First-principles data

## CdKF$_2$Br (space group No. 123)
r2SCAN results
electron effective mass: 0.37 m_0

## Ga$_2$ZnSeSTe$_2$ (space group No. 1), (100) biaxial strain, ε$_∥$ = -3%, ε$_⊥$ = 0
DD-PBE0 results
theoretical lowest direct band-gap energy E$_{dir}$: 2.155 eV

## orthorhombic Sb2Se3 (space group Pnma), -2% biaxial strain in the (010) plane
HSE06+D3 results
theoretical E$_{gap}$: 1.3 eV
lab value: unstrained Sb2Se3 (orthorhombic, Pnma): band gap = 1.2 eV

## Al$_3$NbTi$_2$ (space group No. 65)
PBEsol results
remark: doubtful: the average over energy may be far from the value at the Fermi level itself, and can even change the other way
density of states within about 0.2 eV of the Fermi energy: 0.695 states/eV per atom

## ordered K$_{0.5}$Na$_{0.5}$CuSe (space group No. 164)
HSE06 results
theoretical E$_{gap}$: 1.2 eV

## Nb$_2$ScYO$_8$ (space group No. 3)
r²SCAN+D3(BJ) results
remark: doubtful: the cell and its end members may not have kept one structure
ΔH$_{mix}$ relative to ScNbO$_4$ (P2/c) and YNbO$_4$ (P2/c): 26.49 meV per atom

## Ni$_5$Pt (space group No. 187), (0001) biaxial strain, ε$_∥$ = +1.5%, ε$_⊥$ = 0
PET-OMat-S (machine-learned potential) results
ΔE vs. the undeformed cell: 7.949 meV per atom
mean in-plane stress σ$_∥$ (positive = tensile): 6.854 GPa

## Ni$_5$Mn (space group No. 65), using the TaNi$_5$ cell parameters
r2SCAN results
net magnetic moment μ: 1.2 Bohr magnetons per atom

## Ba3MgO (space group Pm-3m)
PBEsol results
remark: without LO-TO splitting
highest phonon wavenumber at q = 0 (without LO–TO splitting): 138 1/cm

## ZnPbRb$_2$F$_6$ (space group No. 225)
PBEsol results
c$_{44}$: 11.54 GPa
Poisson's ratio (Voigt–Reuss–Hill average): 0.357
polycrystalline longitudinal sound velocity: 4.002 km/s
shear sound speed (polycrystalline): 1.888 km/s
Debye characteristic temperature from elastic data: 244.3 K

## AlIn$_2$AsSb$_2$ (space group No. 156), biaxially strained by +1% in the (0001) plane
PET-OMat-S (machine-learned potential) results
frequency of the lowest Γ-point optical mode (negative values denote imaginary frequencies): 23.14 1/cm

## BeCd2ZnS4 (space group R3m), +2.4% uniaxial strain along [11-20], other dimensions held
r2SCAN results
static dielectric constant: 10

## Ti$_3$Te$_2$ (space group No. 139)
r²SCAN+D3(BJ) results
remark: without LO-TO splitting
highest phonon wavenumber at q = 0 (without LO–TO splitting): 299 1/cm

## Pd$_2$Fe$_2$Cr (space group No. 139), pressurized to 3 GPa
PBEsol results
remark: doubtful; without LO-TO splitting
highest phonon wavenumber at q = 0 (without LO–TO splitting): 256 1/cm

## Ga$_2$Au$_3$B (space group No. 25), using the Ir$_3$Ga$_2$B cell parameters
r²SCAN+SOC results
density of states within about 0.2 eV of the Fermi energy: 0.255 states/eV per atom

## Sc2Ge2Te7 (space group C2/m)
PBEsol results
heat of formation: -0.3 eV per atom

## titanium aluminide (TiAl) (space group No. 8)
BEEF-vdW results
density of states within about 0.2 eV of the Fermi energy: 0.542 states/eV per atom

## YCd$_2$SbO$_6$ (space group No. 146)
vdW-DF-cx results
electron effective mass: 0.27 m_0

## Ac2O3 (space group P-3m1), at 12 GPa
PET-OMat-S+D3(BJ) (machine-learned potential) results
remark: without LO-TO splitting
highest phonon wavenumber at q = 0 (without LO–TO splitting): 462 1/cm

## Hf$_2$PbSrO$_6$ (space group No. 44), using the BaPbHf$_2$O$_6$ cell parameters
RS-DDH+SOC results
theoretical E$_{gap}$: 4.9 eV

## Ti2BTe (space group R-3m)
PBEsol results
remark: without LO-TO splitting
highest phonon wavenumber at q = 0 (without LO–TO splitting): 555 1/cm

## AuCoSr$_2$C (space group No. 123)
PBEsol results
remark: without LO-TO splitting
highest phonon wavenumber at q = 0 (without LO–TO splitting): 724 1/cm

## TaScMg$_2$O$_6$ (space group No. 146)
MACE-MPA-0 (machine-learned potential) results
remark: without LO-TO splitting
highest phonon wavenumber at q = 0 (without LO–TO splitting): 758 1/cm

## 3R-copper gallium oxide
PBEsol+U results
average ε$_∞$: 5.188
polarization-averaged long-wavelength refractive index: 2.278
double refraction (n$_e$ − n$_o$): -0.158

## Pb$_2$SrO$_2$I$_2$ (space group No. 12)
r2SCAN results
harmonic average of the effective mass of holes over crystal directions: 1.960 m_0

## ordered Mg$_{0.5}$Hg$_{0.5}$S (space group No. 59)
r2SCAN results
density of states within about 0.2 eV of the Fermi energy: 0.060 states/eV per atom

## CdAuNi$_2$ (space group No. 123), under uniaxial strain of +1% in the [100] direction, other dimensions fixed
r2SCAN results
⟨d$_{NN}$⟩: 2.663 Å
d$_{min}$(Ni–first shell): 2.663 Å
longest Ni bond length in the first coordination shell: 2.888 Å

## HgZnPb2As4 (space group I-4)
PET-OMat-S (machine-learned potential) results
Hill-averaged shear modulus G$_H$: 19.45 GPa
VRH-averaged elastic modulus E: 50.98 GPa
c$_{11}$: 59.49 GPa
c$_{12}$: 36.82 GPa
c$_{13}$: 36.80 GPa
c$_{33}$: 63.42 GPa

## Pb$_3$PtSr (space group No. 107), pressurized to 5 GPa
HSE06 results
remark: without LO-TO splitting
highest phonon wavenumber at q = 0 (without LO–TO splitting): 169 1/cm

## CuHf$_2$ZrN (space group No. 123)
r²SCAN+SOC results
V/N: 17 A^3/atom

## WScSr$_2$S$_3$O$_3$ (space group No. 8)
PET-OMAD-S (machine-learned potential) results
bulk modulus B: 99 GPa

## aluminum sulfide (Al$_2$S$_3$) (space group No. 109), using the Ga$_2$S$_3$ cell parameters
DD-r²SCANH results
theoretical E$_{gap}$: 5.3 eV
lab value: unstrained Al2S3 (α, P61): band gap = 4.1 eV (300 K)